Computed values

Q: What does LAK on r2SCAN geometries give for an In atom (bonded to 6 O at 2.11 to 2.33 Å) in amorphous InZnO_x (In/Zn = 2/1) (quenched sample no. 7, free of defects) (remark: such values missed their lab check, which had only other elements; a learned potential made the glass)?
A: The quadrupole coupling C_Q of ¹¹⁵In is 190 MHz.

Task: estimate the HSE06 on r2SCAN geometries result for an In atom (bonded to 5 O; 3.72 Å from the defect) at an O vacancy holding one H (charge -1; as H on metal; the missing O was bonded to 2 In and 1 Ga; nearest metals Ga at 1.9 Å, In at 2.3 Å, In at 2.5 Å, In at 3.6 Å and Ga at 3.7 Å) in amorphous InGaO_x (In/Ga = 1/1) (remark: such values missed their lab check, which had only other elements; a learned potential made the glass; it may ionize in a larger cell; metals trap two of the electrons, and in HSE06 such forms are almost never as stable as charge +1; the sign means little, as η is near 1).
Answer: quadrupole coupling C_Q of ¹¹⁵In 155 MHz

Q: What does r²SCAN give for an In atom (bonded to 6 O; 3.78 Å from the defect) at an O vacancy (charge 0; the missing O was bonded to 1 In and 2 Zn; nearest metals In at 1.2 Å, Zn at 1.8 Å, Zn at 1.8 Å, In at 3.4 Å and Zn at 3.5 Å) in amorphous InZnO_x (In/Zn = 1/1) (remark: such values missed their lab check, which had only other elements; a learned potential made the glass)?
A: The quadrupole coupling C_Q of ¹¹⁵In is 145 MHz and the field-gradient asymmetry η is 0.76.

Q: What does LAK on r2SCAN geometries give for an In atom (bonded to 6 O; 3.91 Å from the defect) at an O vacancy holding one H (charge -1; as H on metal; the missing O was bonded to 2 In and 1 Ga; nearest metals Ga at 1.9 Å, In at 2.3 Å, In at 2.3 Å, In at 3.3 Å and In at 3.5 Å) in amorphous In-Ga-Zn oxide (In:Ga:Zn = 3:2:1) (remark: such values missed their lab check, which had only other elements; a learned potential made the glass; it may ionize in a larger cell; metals trap two of the electrons, and in HSE06 such forms are almost never as stable as charge +1; the sign means little, as η is near 1)?
A: The quadrupole coupling C_Q of ¹¹⁵In is -82 MHz.

Task: estimate the HSE06 on r2SCAN geometries result for an In atom (bonded to 5 O; to 4 O without the defect; 3.59 Å from the defect) at an O vacancy holding two H (charge +2; as one H on metal and a hydroxyl; the missing O was bonded to 1 In and 2 Ga; nearest metals Ga at 1.8 Å, Ga at 2.0 Å, In at 2.6 Å, In at 3.3 Å and In at 3.3 Å) in amorphous In-Ga oxide (In:Ga = 2:1) (remark: such values missed their lab check, which had only other elements; a learned potential made the glass; includes a lasting rearrangement of the glass; the sign means little, as η is near 1).
Answer: quadrupole coupling C_Q of ¹¹⁵In -260 MHz

Task: estimate the LAK on r2SCAN geometries result for an In atom (with a share of the trapped electrons; neighbours O at 2.15, 2.18, 2.19 and 2.32 Å; nearest metal In at 2.88 Å; 2.01 Å from the defect) at an O vacancy (charge 0; the missing O was bonded to 3 In; nearest metals In at 1.8 Å, In at 2.0 Å, In at 2.6 Å, In at 3.5 Å and In at 3.8 Å) in amorphous In2O3 (remark: such values missed their lab check, which had only other elements; a learned potential made the glass; the structure isn't a minimum in HSE06; the sign means little, as η is near 1).
Answer: quadrupole coupling C_Q of ¹¹⁵In 233 MHz and field-gradient asymmetry η 0.95

Q: What does LAK on r2SCAN geometries give for an In atom (bonded to 6 O; 3.81 Å from the defect) at two interstitial H from a split H2 (charge 0; as one H on metal and a hydroxyl; the metals nearest to either H are In at 1.8 Å, In at 2.6 Å, In at 2.6 Å, In at 2.6 Å and In at 2.7 Å) in amorphous In-Ga-Zn oxide (In:Ga:Zn = 4:1:1) (remark: such values missed their lab check, which had only other elements; a learned potential made the glass)?
A: The quadrupole coupling C_Q of ¹¹⁵In is -113 MHz.

Task: estimate the LAK on r2SCAN geometries result for an In atom (bonded to 6 O; 3.92 Å from the defect) at an O vacancy holding one H (charge +1; as H on metal; the missing O was bonded to 2 In and 2 Zn; nearest metals Zn at 1.9 Å, In at 2.2 Å, In at 2.3 Å, Zn at 2.7 Å and In at 3.8 Å) in amorphous In-Zn oxide (In:Zn = 5:1) (remark: such values missed their lab check, which had only other elements; a learned potential made the glass).
Answer: quadrupole coupling C_Q of ¹¹⁵In 158 MHz